Relaxed structures from a DFT study of an O vacancy near the interface of HfO2 on GaAs(110)

They can include metastable forms and reference structures, such as a clean host or a free molecule. Learned potentials proposed many of the starting structures, and made any amorphous part.

A periodic cell (As48Ga48H4Hf39O77, charge +1, net moment 1 μB), relaxed in r2SCAN:
216
Lattice="11.3358 0 0 0 12.0234 0 -0.0142 0.5917 27.5038" pbc="T T T"
Ga 8.217 2.288 0.093
As 1.228 0.128 0.298
As 6.904 4.383 0.299
Ga 2.811 2.068 0.432
As 1.297 4.06 0.43
Ga 8.679 10.397 0.473
Ga 8.499 6.186 0.632
Ga 2.631 10.171 0.577
As 1.252 8.106 0.705
As 7.328 8.336 0.663
Ga 2.591 6.058 0.794
Ga 5.828 0.191 2.19
As 9.805 2.179 2.199
Ga 0.003 0.231 2.401
As 4.279 2.121 2.415
Ga 5.643 4.174 2.414
As 4.297 10.241 2.366
Ga 11.298 4.087 2.47
As 4.299 6.208 2.493
Ga 5.686 8.238 2.511
As 9.939 6.139 2.573
As 9.941 10.255 2.556
Ga 11.233 8.204 2.694
Ga 8.499 2.145 4.3
As 1.422 0.194 4.426
As 7.061 0.158 4.35
Ga 2.904 2.146 4.446
As 1.451 4.138 4.432
As 7.061 4.134 4.427
Ga 2.858 10.223 4.395
Ga 8.458 6.137 4.513
Ga 2.842 6.171 4.479
As 1.455 8.194 4.545
As 7.09 8.18 4.514
Ga 8.479 10.21 4.507
As 9.92 2.149 6.337
Ga 5.672 0.146 6.372
Ga 0.013 0.156 6.447
Ga 0.019 4.141 6.429
Ga 5.665 4.138 6.448
As 4.243 10.177 6.427
As 4.255 2.138 6.484
As 9.926 6.146 6.482
As 4.262 6.15 6.483
Ga 0 8.162 6.512
Ga 5.657 8.171 6.494
As 9.931 10.17 6.497
Ga 8.504 2.138 8.339
As 1.434 4.137 8.449
Ga 2.824 10.158 8.432
As 7.102 12.142 8.37
Ga 2.837 2.122 8.486
As 7.084 4.132 8.453
Ga 2.848 6.14 8.484
Ga 8.497 6.136 8.473
As 1.431 8.135 8.495
As 7.086 8.151 8.503
Ga 8.522 10.143 8.506
As 1.4 12.156 8.493
As 9.934 2.143 10.342
Ga 5.663 12.11 10.341
Ga 0.031 4.13 10.446
As 4.207 10.138 10.448
As 4.255 2.103 10.493
Ga 5.65 4.125 10.452
As 4.265 6.133 10.499
As 9.91 6.113 10.489
Ga 0.019 8.084 10.493
Ga 5.668 8.16 10.505
As 9.968 10.098 10.536
Ga 11.325 12.154 10.523
Ga 8.389 2.178 12.205
As 7.234 12.065 12.239
Ga 8.432 6.151 12.441
Ga 2.728 10.135 12.43
As 1.476 4.082 12.457
As 7.016 4.149 12.496
As 1.467 8.037 12.488
Ga 2.927 2.074 12.577
Ga 2.944 6.064 12.57
As 7.008 8.13 12.576
Ga 8.575 10.019 12.553
As 1.388 12.177 12.573
Ga 5.624 12.01 13.959
As 9.858 2.105 14.161
Ga 11.207 4.188 14.267
As 4.059 10.152 14.394
As 9.809 6.157 14.515
Ga 0.111 8.042 14.505
As 4.3 1.976 14.587
Ga 5.666 4.048 14.585
Ga 5.502 8.167 14.573
Ga 11.248 12.16 14.576
As 4.155 6.05 14.721
As 10.021 10.047 14.714
H 8.868 2.118 15.305
O 6.394 11.586 15.631
H 6.381 8.346 15.845
O 7.043 4.026 15.986
O 0.648 4.099 16.015
O 0.3 0.852 16.372
Hf 4.277 11.827 16.599
Hf 1.7 5.867 16.724
Hf 8.335 5.525 16.759
Hf 10.935 2.702 17.166
O 8.55 7.916 17.183
O 9.195 3.783 17.273
Hf 9.991 9.186 17.345
O 6.501 6.211 17.429
O 3.085 1.113 17.506
O 5.732 1.18 17.48
O 2.632 10.679 17.461
Hf 7.075 11.6 17.457
O 2.956 4.718 17.609
O 3.089 7.321 17.608
O 8.359 1.203 17.709
Hf 6.983 2.76 17.657
O 5.249 10.465 17.798
O 8.853 10.661 17.822
O 5.152 3.76 17.909
O 0.344 5.857 18.033
Hf 4.646 5.875 18.055
Hf 1.27 12.213 18.076
O 1.282 2.615 18.216
Hf 3.388 2.871 18.466
Hf 3.6 9.211 18.483
O 11.291 10.628 18.649
O 8.74 5.966 18.718
O 10.836 1.244 18.9
Hf 7.331 7.524 18.918
O 10.605 8.091 19.005
O 5.181 7.696 19.173
Hf 9.349 12.013 19.43
O 7.23 11.818 19.561
O 7.205 3.274 19.661
Hf 10.571 6.053 19.678
O 10.583 3.814 19.773
O 2.056 9.128 19.835
O 7.528 9.245 19.79
O 1.937 0.74 19.965
O 4.904 5.224 20.003
O 4.436 2.097 20.113
O 2.377 3.771 20.081
O 4.166 10.305 20.206
Hf 0.736 2.546 20.384
Hf 0.071 9.329 20.361
Hf 6.247 10.491 20.667
O 7.182 6.829 20.826
O 9.008 1.425 20.873
Hf 8.851 3.557 20.891
Hf 5.593 3.474 21.013
O 10.017 10.795 21.011
O 0.665 6.406 21.082
O 9.365 5.48 21.236
Hf 3.445 0.618 21.298
Hf 5.218 6.786 21.315
O 3.25 7.114 21.405
Hf 2.289 5.194 21.575
O 10.055 8.174 21.617
Hf 3.087 9.193 21.733
O 5.351 12.081 21.675
O 5.264 8.819 21.89
O 0.209 1.354 22.023
O 0.93 3.761 22.122
O 7.24 4.368 22.119
O 1.094 9.002 22.205
O 4.165 4.349 22.276
O 7.481 10.862 22.356
O 2.91 1.927 22.62
Hf 8.135 6.337 22.62
O 3.007 11.083 22.588
O 5.942 2.33 22.724
Hf 9.177 9.662 22.707
Hf 9.712 0.95 22.771
O 9.36 3.063 22.806
Hf 0.202 7.31 23.047
O 5.874 6.524 23.211
O 7.731 8.321 23.321
O 1.817 5.972 23.394
Hf 6.256 12.293 23.426
O 9.981 6.135 23.614
Hf 0.961 2.468 23.732
O 10.048 11.203 23.742
Hf 5.782 8.684 23.926
O 3.513 8.833 23.932
O 7.952 1.165 23.971
Hf 4.243 3.08 23.998
Hf 7.639 3.202 23.99
O 10.229 8.664 24.151
O 5.514 10.629 24.331
O 4.59 0.991 24.516
O 10.71 1.494 24.549
O 7.823 5.361 24.492
Hf 3.401 11.427 24.577
O 1.714 12.499 24.675
O 2.427 3.263 24.844
O 4.027 5.063 24.843
O 0.188 4.278 24.866
O 5.962 3.556 25.011
Hf 5.839 5.702 25.239
O 0.85 7.331 25.154
Hf 2.034 5.294 25.287
O 0.939 9.929 25.315
Hf 9.825 5.138 25.369
Hf 11.284 11.723 25.372
O 5.691 7.648 25.575
Hf 2.522 8.576 25.656
O 8.837 3.403 25.772
Hf 10.699 8.626 26.057
O 3.396 10.343 26.314
O 3.083 6.815 26.422
O 9.723 6.831 26.563
O 9.981 10.486 26.572
H 3.867 2.639 26.792
H 6.402 8.882 26.98
As 7.027 0.727 27.488

A periodic cell (As48Ga48H4Hf39O77), relaxed in r2SCAN:
216
Lattice="11.3358 0 0 0 12.0234 0 -0.0142 0.5917 27.5038" pbc="T T T"
Ga 8.211 2.282 0.105
As 1.245 0.111 0.302
As 6.894 4.381 0.283
Ga 2.826 2.056 0.43
As 1.313 4.048 0.416
Ga 8.691 10.383 0.48
Ga 8.5 6.173 0.624
Ga 2.653 10.157 0.574
As 1.277 8.086 0.704
As 7.334 8.328 0.654
Ga 2.615 6.036 0.791
Ga 5.84 0.188 2.197
As 9.811 2.179 2.195
Ga 0.013 0.229 2.405
As 4.29 2.12 2.413
Ga 5.653 4.176 2.414
As 4.304 10.24 2.371
Ga 11.306 4.088 2.454
As 4.309 6.208 2.497
Ga 5.694 8.239 2.509
As 9.944 6.14 2.561
As 9.955 10.251 2.555
Ga 11.249 8.199 2.696
Ga 8.508 2.152 4.306
As 1.426 0.205 4.43
As 7.071 0.163 4.351
Ga 2.911 2.154 4.447
As 1.456 4.147 4.41
As 7.07 4.142 4.423
Ga 2.861 10.231 4.406
Ga 8.468 6.148 4.513
Ga 2.849 6.181 4.487
As 7.097 8.189 4.506
Ga 8.491 10.215 4.51
As 1.458 8.201 4.556
As 9.92 2.167 6.34
Ga 5.678 0.16 6.377
Ga 0.021 4.161 6.405
As 4.243 10.194 6.435
Ga 0.014 0.175 6.46
As 4.263 2.155 6.479
Ga 5.673 4.157 6.452
As 4.268 6.17 6.486
As 9.927 6.165 6.479
Ga 0.008 8.179 6.541
Ga 5.664 8.191 6.49
As 9.936 10.187 6.497
Ga 8.502 2.163 8.355
As 1.445 4.167 8.397
As 7.102 12.165 8.37
Ga 2.838 2.146 8.484
As 7.081 4.161 8.457
Ga 2.854 6.173 8.497
Ga 8.502 6.167 8.485
As 1.429 8.161 8.531
As 7.085 8.182 8.49
Ga 2.823 10.185 8.454
Ga 8.532 10.169 8.514
As 1.399 12.183 8.501
As 9.95 2.179 10.338
Ga 5.662 12.153 10.35
Ga 0.041 4.175 10.382
As 4.239 2.132 10.496
Ga 5.629 4.159 10.458
As 9.913 6.15 10.486
As 4.254 6.181 10.518
Ga 5.651 8.204 10.487
As 9.978 10.131 10.528
As 4.191 10.182 10.475
Ga 0.038 8.118 10.569
Ga -0.001 12.185 10.551
Ga 8.446 2.231 12.241
As 7.272 12.122 12.213
As 1.484 4.148 12.351
As 7.025 4.181 12.463
Ga 8.426 6.191 12.451
As 7.014 8.182 12.512
Ga 8.588 10.058 12.548
Ga 2.704 10.165 12.483
Ga 2.883 2.116 12.578
Ga 2.916 6.147 12.605
As 1.402 8.096 12.62
As 1.354 12.208 12.637
Ga 5.659 12.074 13.925
As 9.946 2.244 14.188
Ga 11.271 4.37 14.187
As 4.121 10.213 14.402
Ga 5.651 4.126 14.523
As 9.765 6.252 14.485
Ga 5.575 8.213 14.534
As 4.317 2.027 14.566
Ga 11.123 12.181 14.633
As 4.212 6.137 14.734
As 9.925 10.073 14.684
Ga 0.208 8.09 14.835
H 8.907 2.303 15.288
O 1.127 4.601 15.554
O 6.484 11.656 15.588
H 6.499 8.42 15.772
O 7 4.117 15.957
O 0.078 0.732 16.516
Hf 4.34 11.904 16.587
Hf 8.316 5.59 16.699
Hf 1.675 6.02 16.683
O 8.582 8.01 17.216
O 9.076 3.82 17.28
Hf 10.109 9.21 17.296
O 5.848 1.211 17.438
O 6.521 6.302 17.424
Hf 7.176 11.63 17.391
O 3.084 1.165 17.476
O 2.724 10.734 17.456
Hf 10.415 2.338 17.626
Hf 6.94 2.869 17.626
O 3.238 7.449 17.616
O 8.53 1.324 17.741
O 2.935 4.857 17.699
O 5.36 10.517 17.769
O 8.954 10.727 17.845
O 5.116 3.773 17.893
O 0.277 5.663 17.977
Hf 4.656 5.946 18.034
Hf 1.287 12.18 18.059
O 1.095 2.47 18.209
Hf 3.25 2.968 18.401
Hf 3.684 9.268 18.458
O 0.099 10.434 18.604
O 8.735 5.991 18.686
Hf 7.406 7.591 18.91
O 10.618 7.993 18.983
O 10.806 0.96 19.139
O 5.266 7.769 19.226
O 7.192 11.842 19.505
Hf 10.567 5.993 19.58
Hf 9.255 11.805 19.637
O 7.181 3.256 19.662
O 10.439 3.508 19.653
O 2.146 9.069 19.837
O 7.655 9.307 19.857
O 1.933 0.682 19.982
O 2.278 3.751 20.044
O 4.919 5.247 19.993
O 4.366 2.131 20.053
O 4.185 10.371 20.206
Hf 0.152 9.189 20.315
Hf 0.725 2.433 20.422
Hf 6.25 10.491 20.65
O 7.248 6.843 20.814
Hf 8.803 3.461 20.928
O 8.91 1.31 20.995
Hf 5.547 3.465 20.965
O 0.676 6.403 21.006
O 10.117 10.639 21.038
O 9.416 5.351 21.188
Hf 3.478 0.595 21.254
Hf 5.262 6.814 21.27
O 3.288 7.086 21.44
Hf 2.269 5.181 21.538
O 10.045 8.071 21.646
O 5.402 12.106 21.639
Hf 3.113 9.177 21.727
O 5.288 8.845 21.876
O 0.158 1.309 22.078
O 0.893 3.722 22.098
O 7.229 4.37 22.112
O 4.115 4.293 22.238
O 1.127 8.946 22.197
O 7.539 10.883 22.328
O 2.886 1.887 22.585
Hf 8.187 6.299 22.567
O 3.041 11.067 22.575
O 5.943 2.335 22.703
Hf 9.204 9.607 22.713
Hf 9.671 0.932 22.882
O 9.339 3.041 22.858
Hf 0.205 7.271 23.032
O 5.877 6.527 23.183
O 7.747 8.298 23.319
O 1.781 5.911 23.359
Hf 6.266 12.29 23.412
O 9.999 6.076 23.597
Hf 0.947 2.448 23.738
O 10.041 11.168 23.782
Hf 5.803 8.668 23.913
O 3.535 8.824 23.931
Hf 4.228 3.064 23.957
Hf 7.604 3.214 24.002
O 7.918 1.169 24.05
O 10.26 8.622 24.154
O 5.541 10.62 24.305
O 4.592 0.977 24.485
O 7.817 5.355 24.475
O 10.717 1.475 24.616
Hf 3.412 11.406 24.56
O 1.722 12.468 24.669
O 2.429 3.241 24.829
O 4.012 5.067 24.779
O 0.186 4.244 24.874
O 5.925 3.553 25.01
O 0.884 7.296 25.144
Hf 5.824 5.702 25.202
Hf 2.034 5.279 25.273
O 0.962 9.897 25.316
Hf 9.82 5.111 25.364
Hf 11.308 11.691 25.398
O 5.691 7.642 25.564
Hf 2.551 8.555 25.657
O 8.818 3.399 25.779
Hf 10.728 8.593 26.064
O 3.418 10.329 26.306
O 3.109 6.787 26.415
O 9.736 6.806 26.553
O 10.006 10.445 26.586
H 3.872 2.624 26.783
H 6.41 8.895 26.969
As 7.034 0.714 27.493

A periodic cell (As48Ga48H4Hf39O77, charge +2), relaxed in HSE06:
216
Lattice="11.3358 0 0 0 12.0234 0 -0.0142 0.5917 27.5038" pbc="T T T"
Ga 8.223 2.282 0.103
As 1.234 0.125 0.303
As 6.917 4.379 0.307
Ga 2.816 2.063 0.429
As 1.305 4.055 0.434
Ga 8.682 10.396 0.469
Ga 8.509 6.184 0.639
Ga 2.638 10.172 0.58
As 1.265 8.102 0.711
As 7.334 8.331 0.665
Ga 2.601 6.05 0.797
Ga 5.834 0.19 2.182
As 9.809 2.177 2.195
Ga 0.003 0.23 2.401
As 4.286 2.117 2.411
Ga 5.646 4.17 2.413
As 4.305 10.242 2.365
Ga 11.3 4.085 2.468
As 4.31 6.206 2.492
Ga 5.691 8.238 2.508
As 9.948 6.137 2.576
As 9.942 10.255 2.553
Ga 11.23 8.205 2.691
As 7.065 0.16 4.342
Ga 8.503 2.144 4.292
As 1.426 0.194 4.421
Ga 2.908 2.144 4.437
As 1.457 4.136 4.424
As 7.066 4.131 4.424
Ga 2.863 10.227 4.383
Ga 8.458 6.136 4.508
Ga 2.846 6.169 4.467
As 1.466 8.195 4.526
As 7.095 8.18 4.511
Ga 8.478 10.211 4.501
As 9.926 2.15 6.328
Ga 5.675 0.148 6.357
Ga 0.017 0.158 6.437
Ga 0.023 4.141 6.413
Ga 5.667 4.136 6.438
As 4.25 10.18 6.414
As 4.258 2.138 6.477
As 4.268 6.149 6.472
As 9.932 6.146 6.472
Ga 0 8.163 6.474
Ga 5.658 8.172 6.484
As 9.937 10.172 6.487
Ga 8.509 2.14 8.321
As 1.436 4.136 8.435
As 7.089 4.132 8.445
As 1.448 8.139 8.442
Ga 2.833 10.168 8.412
As 7.111 12.146 8.355
Ga 2.843 2.124 8.475
Ga 2.852 6.135 8.462
Ga 8.497 6.136 8.454
As 7.091 8.151 8.494
Ga 8.521 10.145 8.487
As 1.403 12.159 8.489
As 9.927 2.145 10.335
Ga 5.673 12.119 10.318
Ga 0.03 4.125 10.421
Ga 5.666 4.129 10.444
Ga 0.015 8.088 10.397
As 4.228 10.143 10.426
As 4.27 2.108 10.483
As 4.275 6.133 10.479
As 9.915 6.112 10.472
Ga 5.678 8.156 10.494
As 9.966 10.101 10.527
Ga 11.323 12.162 10.509
Ga 8.395 2.191 12.204
As 7.221 12.086 12.241
As 1.485 4.059 12.424
Ga 8.445 6.148 12.426
As 1.538 8.043 12.351
Ga 2.754 10.178 12.392
As 7.016 4.158 12.514
Ga 2.96 6.011 12.539
Ga 8.512 10.028 12.501
Ga 2.954 2.068 12.562
As 6.995 8.11 12.592
As 1.389 12.189 12.56
Ga 11.168 8.159 13.972
Ga 5.626 12.003 13.976
As 9.871 2.121 14.154
Ga 11.272 4.159 14.266
As 4.045 10.149 14.381
As 9.895 6.161 14.53
As 4.297 1.969 14.589
Ga 5.664 4.039 14.609
Ga 5.465 8.158 14.584
Ga 11.283 12.193 14.577
As 4.112 6.035 14.709
As 10.018 10.086 14.753
H 8.92 2.146 15.33
O 6.358 11.577 15.66
H 6.347 8.308 15.861
O 7.035 4.042 16.004
O 0.678 4.056 16.023
O 0.291 0.846 16.38
Hf 4.25 11.81 16.599
Hf 1.748 5.777 16.729
Hf 8.339 5.551 16.774
Hf 10.923 2.683 17.204
O 9.217 3.811 17.246
O 8.53 7.905 17.187
Hf 9.936 9.206 17.415
O 3.061 1.095 17.502
O 5.703 1.193 17.491
O 6.497 6.197 17.456
O 2.615 10.66 17.464
Hf 7.032 11.622 17.494
O 3.091 7.295 17.587
O 8.326 1.223 17.73
Hf 6.96 2.771 17.673
O 2.95 4.692 17.681
O 5.218 10.472 17.807
O 8.827 10.698 17.816
O 5.132 3.754 17.933
O 0.312 5.954 17.945
Hf 4.649 5.864 18.095
Hf 1.259 12.199 18.09
O 1.278 2.602 18.236
Hf 3.388 2.826 18.501
Hf 3.59 9.198 18.5
O 8.735 5.959 18.722
O 11.273 10.61 18.652
O 10.826 1.232 18.897
Hf 7.314 7.51 18.942
O 10.561 8.1 19.038
O 5.167 7.679 19.181
Hf 9.321 12.025 19.464
O 7.219 11.818 19.587
O 7.207 3.278 19.673
Hf 10.585 6.032 19.656
O 7.497 9.256 19.749
O 10.587 3.818 19.756
O 2.048 9.126 19.843
O 1.945 0.745 19.969
O 4.923 5.221 20.025
O 4.443 2.086 20.134
O 2.379 3.749 20.103
O 4.17 10.271 20.217
Hf 0.734 2.541 20.402
Hf 0.064 9.325 20.387
Hf 6.239 10.474 20.695
O 7.172 6.844 20.847
O 9.021 1.44 20.887
Hf 8.851 3.574 20.905
Hf 5.596 3.47 21.034
O 10.006 10.792 21.015
O 0.665 6.396 21.063
O 9.364 5.498 21.222
Hf 3.44 0.622 21.324
Hf 5.213 6.772 21.35
O 3.251 7.107 21.413
Hf 2.281 5.187 21.592
O 10.062 8.192 21.646
O 5.342 12.072 21.687
Hf 3.087 9.184 21.751
O 5.263 8.807 21.91
O 0.211 1.356 22.034
O 0.922 3.756 22.127
O 7.244 4.371 22.122
O 1.097 8.993 22.21
O 4.172 4.358 22.284
O 7.47 10.848 22.37
O 2.908 1.938 22.634
Hf 8.137 6.341 22.636
O 3.001 11.082 22.588
O 5.938 2.333 22.738
Hf 9.178 9.667 22.737
Hf 9.716 0.965 22.797
O 9.352 3.072 22.814
Hf 0.194 7.311 23.058
O 5.884 6.528 23.233
O 7.735 8.321 23.338
O 1.805 5.971 23.394
Hf 6.252 12.295 23.437
O 9.976 6.134 23.621
Hf 0.97 2.466 23.744
O 10.043 11.213 23.753
Hf 5.785 8.687 23.945
O 3.514 8.854 23.946
O 7.949 1.17 23.971
Hf 4.245 3.081 24.014
Hf 7.641 3.206 24.01
O 10.235 8.665 24.166
O 5.513 10.634 24.341
O 4.588 0.987 24.513
O 7.825 5.359 24.5
O 10.719 1.495 24.557
Hf 3.403 11.417 24.584
O 1.716 12.493 24.681
O 2.427 3.272 24.849
O 0.189 4.285 24.876
O 4.027 5.063 24.851
O 5.963 3.565 25.018
O 0.853 7.335 25.155
Hf 2.032 5.296 25.294
Hf 5.837 5.702 25.256
O 0.939 9.928 25.33
Hf 9.826 5.14 25.379
Hf 11.292 11.72 25.384
O 5.694 7.649 25.584
Hf 2.519 8.577 25.673
O 8.839 3.407 25.78
Hf 10.705 8.624 26.071
O 3.396 10.343 26.32
O 3.08 6.813 26.423
O 9.729 6.829 26.571
O 9.986 10.484 26.577
H 3.878 2.63 26.788
H 6.413 8.853 26.98
As 7.03 0.724 27.486

A periodic cell (As48Ga48H4Hf39O77, charge +2), relaxed in HSE06:
216
Lattice="11.3358 0 0 0 12.0234 0 -0.0142 0.5917 27.5038" pbc="T T T"
Ga 8.217 2.282 0.105
As 1.236 0.115 0.317
As 6.909 4.378 0.299
Ga 2.813 2.057 0.431
As 1.302 4.049 0.426
Ga 8.685 10.388 0.469
Ga 8.506 6.179 0.634
Ga 2.645 10.165 0.589
As 1.275 8.091 0.716
As 7.333 8.327 0.67
Ga 2.606 6.038 0.796
Ga 5.831 0.185 2.18
As 9.804 2.172 2.194
Ga 11.331 0.222 2.409
As 4.281 2.112 2.413
Ga 5.643 4.164 2.408
As 4.304 10.236 2.376
Ga 11.297 4.08 2.463
As 4.306 6.199 2.497
Ga 5.688 8.231 2.512
As 9.942 6.13 2.574
As 9.937 10.246 2.556
Ga 11.227 8.197 2.688
As 7.057 0.153 4.34
Ga 8.496 2.137 4.289
As 1.417 0.188 4.43
Ga 2.899 2.138 4.437
As 1.448 4.13 4.425
As 7.058 4.123 4.422
Ga 2.853 10.22 4.389
Ga 8.449 6.127 4.506
Ga 2.836 6.162 4.467
As 1.456 8.188 4.527
As 7.086 8.172 4.517
Ga 8.468 10.203 4.501
As 9.915 2.141 6.325
Ga 0.004 0.149 6.445
Ga 5.661 0.141 6.351
Ga 0.008 4.133 6.413
Ga 5.654 4.128 6.434
As 4.235 10.173 6.422
As 4.244 2.13 6.48
As 4.254 6.141 6.471
As 9.917 6.138 6.472
Ga 5.643 8.164 6.487
Ga 11.318 8.155 6.47
As 9.922 10.165 6.49
Ga 8.492 2.131 8.312
As 7.091 12.138 8.347
As 1.417 4.126 8.439
As 7.074 4.123 8.442
As 1.427 8.13 8.435
Ga 2.81 10.158 8.417
Ga 2.824 2.115 8.477
Ga 2.831 6.126 8.456
Ga 8.481 6.128 8.454
As 7.072 8.143 8.499
Ga 8.501 10.139 8.487
As 1.382 12.151 8.505
As 9.901 2.138 10.33
Ga 5.634 12.102 10.295
Ga 0.01 4.113 10.428
Ga 5.643 4.121 10.435
Ga 0.001 8.091 10.393
As 4.198 10.13 10.434
As 4.245 2.099 10.486
As 4.247 6.119 10.472
As 9.906 6.109 10.471
Ga 5.654 8.142 10.497
As 9.944 10.095 10.529
Ga 11.301 12.157 10.532
Ga 8.328 2.166 12.166
As 7.183 12.055 12.202
As 1.532 8.058 12.336
As 1.45 4.048 12.449
Ga 8.431 6.134 12.417
Ga 2.742 10.199 12.419
As 6.984 4.158 12.507
Ga 2.918 6.014 12.521
Ga 8.484 10.005 12.498
Ga 2.929 2.061 12.571
As 6.964 8.087 12.601
As 1.35 12.193 12.604
Ga 11.176 8.133 13.966
Ga 5.629 12.016 13.968
As 9.768 2.034 14.113
Ga 11.144 4.018 14.232
As 4.043 10.179 14.411
As 9.919 6.132 14.532
As 4.299 1.985 14.585
Ga 5.61 4.094 14.594
Ga 5.418 8.16 14.593
Ga 11.238 12.174 14.645
As 4.012 6.054 14.71
As 10.002 10.047 14.749
H 8.852 2.179 15.303
O 6.416 11.613 15.637
H 6.341 8.26 15.844
O 0.477 3.807 16.045
O 6.976 4.179 15.973
O 0.159 0.775 16.465
Hf 1.527 5.413 16.522
Hf 4.32 11.859 16.619
Hf 8.296 5.671 16.757
O 8.547 7.972 17.198
O 9.082 3.886 17.254
O 5.818 1.284 17.443
Hf 9.997 9.245 17.422
Hf 7.149 11.753 17.443
O 3.106 1.141 17.508
Hf 10.607 2.525 17.476
O 6.488 6.298 17.501
O 2.691 10.72 17.472
O 2.915 4.738 17.622
O 8.503 1.382 17.665
Hf 6.982 2.914 17.651
O 3.317 7.459 17.653
O 5.331 10.566 17.831
O 8.902 10.764 17.82
O 5.123 3.81 17.939
O 0.295 5.904 17.855
Hf 4.623 5.961 18.104
Hf 1.295 12.216 18.088
O 1.2 2.504 18.245
Hf 3.357 2.89 18.483
Hf 3.667 9.261 18.507
O 8.752 6.015 18.709
O 0.014 10.525 18.652
O 10.833 1.098 19.039
Hf 7.376 7.59 18.982
O 10.594 8.05 19.02
O 5.275 7.775 19.294
O 7.254 11.868 19.537
O 10.531 3.676 19.623
Hf 10.606 6.002 19.596
Hf 9.335 11.905 19.6
O 7.213 3.306 19.677
O 7.648 9.318 19.844
O 2.123 9.128 19.867
O 1.968 0.728 19.996
O 4.88 5.273 20.043
O 4.432 2.129 20.115
O 2.34 3.78 20.058
O 4.199 10.367 20.253
Hf 0.759 2.492 20.419
Hf 0.138 9.243 20.375
Hf 6.27 10.518 20.675
O 8.998 1.386 20.949
Hf 8.85 3.532 20.92
O 7.242 6.846 20.852
Hf 5.588 3.5 21.024
O 0.697 6.412 20.995
O 10.102 10.718 21.05
O 9.431 5.432 21.189
Hf 3.49 0.611 21.308
Hf 5.258 6.844 21.322
O 3.291 7.125 21.469
Hf 2.306 5.204 21.567
O 10.083 8.144 21.662
O 5.413 12.117 21.671
Hf 3.124 9.209 21.769
O 5.303 8.864 21.917
O 0.198 1.35 22.061
O 0.93 3.752 22.099
O 7.268 4.385 22.117
O 1.136 8.976 22.222
O 4.149 4.32 22.279
O 7.533 10.891 22.351
O 2.911 1.919 22.62
Hf 8.188 6.331 22.617
O 3.046 11.098 22.61
O 5.964 2.357 22.73
Hf 9.211 9.648 22.74
O 9.359 3.072 22.839
Hf 9.714 0.968 22.865
Hf 0.214 7.301 23.058
O 5.909 6.547 23.217
O 7.764 8.322 23.338
O 1.798 5.947 23.372
Hf 6.285 12.309 23.442
O 10.005 6.109 23.613
Hf 0.984 2.469 23.741
O 10.053 11.205 23.783
Hf 5.819 8.696 23.95
O 7.955 1.19 24.025
Hf 4.252 3.08 24.001
Hf 7.639 3.229 24.016
O 3.548 8.871 23.963
O 10.268 8.65 24.168
O 5.56 10.646 24.344
O 4.615 0.996 24.506
O 7.842 5.367 24.494
O 10.746 1.496 24.591
Hf 3.434 11.425 24.598
O 1.74 12.484 24.697
O 2.443 3.271 24.846
O 4.032 5.078 24.82
O 0.205 4.275 24.872
O 5.96 3.577 25.02
Hf 5.842 5.714 25.233
O 0.883 7.323 25.152
Hf 2.045 5.3 25.284
O 0.96 9.917 25.342
Hf 9.844 5.131 25.382
Hf 11.32 11.713 25.405
O 5.708 7.655 25.586
Hf 2.545 8.578 25.681
O 8.844 3.415 25.79
Hf 10.727 8.615 26.079
O 3.417 10.344 26.334
O 3.099 6.807 26.427
O 9.741 6.824 26.57
O 10.002 10.467 26.588
H 3.875 2.616 26.792
H 6.408 8.855 26.988
As 7.031 0.718 27.487
